DFT results

With HSE06+D3, we obtain for CsBaSb (space group P4/nmm) a mean atomic volume of 48.9 Å3/atom. With r2SCAN, we obtain for CsIr$_{2}$As$_{2}$ (space group #139) a surface energy for the energetically favored orientation and termination of 0.32 J/m2 and a WF of the most easily formed facet in its most stable termination of 1.45 eV. With r2SCAN, we obtain for Zr$_{8}$W$_{16}$O$_{63}$Se (space group #146) an E$_{f}$ of -2.62 eV/atom. With r2SCAN, we obtain for Co$_{3}$Ir (space group #12) a bulk modulus B$_{0}$ of 221 GPa. Calculations on BaSrC$_{3}$ (space group #8) (temperature: 300, carriers: electrons, doping: 19) with strained cells' stresses (r2SCAN+rVV10) yield a longitudinal elastic stiffness given to AMSET of 92 GPa. With r2SCAN, we obtain for a (0 0 1)-oriented LaCoSi surface (space group #129) (remark: on (001), nearest to La and Si) a r2SCAN dissociative adsorption energy of CH$_{4}$ (adjacent fragments) of 0.46 eV. With r2SCAN, we obtain for Mg$_{14}$ZnSn (space group #187) a mean atomic volume of 21.9 Å3/atom. With r2SCAN, with faces that a learned potential relaxed and DFT didn't, we obtain for GeSi$_{2}$P$_{3}$ (space group #83) a nanoparticle formation energy ΔE$_{f}$ at a size of 5 nm, using slab models relaxed only with a machine-learned interatomic potential of 0.018 eV/atom.